Calculated properties

At the r2SCAN meta-GGA level, orthorhombic ScMoN3 (Pnma, #62) shows a magnetic moment of 0.00 μB/atom.
At the r²SCAN+rVV10 level, trigonal Nb3TeI4Cl3 (P3m1, #156) shows a magnetic moment of 0.00 μB/atom.
According to r2SCAN meta-GGA, rhombohedral Mg2Os4IrSi3 (R3m, #160) has a magnetic moment of 0.00 μB/atom.
At the r²SCAN+U level, orthorhombic NiCoAlO4 (Imma, #74) shows a magnetic moment of 0.00 μB/atom.
At the r²SCAN+U level, rhombohedral BeMoF6 (R-3, #148) (remark: the magnetic order is undecided) shows a magnetic moment of 0.25 μB/atom.
At the r²SCAN+rVV10 level, CuAuI2 (Ibam) shows a magnetic moment of 0.00 μB/atom.
At the r²SCAN+rVV10 level, orthorhombic KPb2Cl5 (Cmmm, #65) shows a magnetic moment of 0.00 μB/atom.
At the r²SCAN+rVV10 level, rhombohedral CsAu3Tl2As2 (R-3m, #166) shows a magnetic moment of 0.00 μB/atom.
According to r2SCAN meta-GGA, orthorhombic K2NaFeO3 (Cmme, #67) has a magnetic moment of 0.00 μB/atom.
At the r2SCAN meta-GGA level, rhombohedral Li2CaC (R-3m, #166) shows a magnetic moment of 0.00 μB/atom.
According to r2SCAN meta-GGA, orthorhombic Cs2Mg3SiAs4 (C222, #21) has a magnetic moment of 0.00 μB/atom.
At the r²SCAN+U level, triclinic Ag3Ni2F7 (P-1, #2) shows a magnetic moment of 0.00 μB/atom.